{"formula": "cubic FeGa", "sg": "Pm-3m, No. 221", "xc": "GGA-PBEsol", "theoretical band gap [eV]": 0.0}
{"formula": "monoclinic AsPTe₃", "sg": "C2/m, No. 12", "case": "isolated sheet, 2 monolayers", "xc": "HSE06@PBE", "theoretical band gap [eV]": 0.7}
{"formula": "InGaAlAs₃", "case": "thin (010)-oriented layer, ~10 Å slab cut parallel to {100} of the tetragonal parent structure, with Sb occupying the outermost As sites", "xc": "PW91", "theoretical band gap [eV]": 0.3}
{"formula": "rhombohedral SbAsI₆", "sg": "R3, No. 146", "xc": "revPBE+D3(BJ)", "theoretical band gap [eV]": 2.0}